With linear response in PBEsol, we obtain for BaPdHg [P63/mmc] a λep of 0.34.
Calculations on Ta3O7F [Pmmn] with r²SCAN+rVV10 yield a ρ_calc of 8.48 g/cm3 and an atomisation energy per atom of 7.37 eV atom⁻¹.